cubic Cu₅Nb in F-43m, #216 (6 GPa) was studied in PBEsol+SOC, where its calculated energy band gap equals 0.00 eV. trigonal AsGa₃P₂ in P3m1, #156 ((0001)-plane biaxial strain: -1.5%) was studied in HSE06, where its calculated energy band gap equals 1.93 eV.